First-principles data

crystal & space group & functional & result \\
\hline
Y2WN4 & #62 & DFT (r2SCAN) & heat of formation -1.5 eV/atom \\
Y3Fe2Co4Si6 & #12 & DFT (r2SCAN) & K0 133 GPa \\